Calculated properties

Crystal, Space group, System, Method, Energy relative to the unstrained structure [meV per atom], σ_shear [GPa]
GeSi2N4, Pm, +3.38% [001]/[010] shear strain, PBEsol, 3.327, 2.839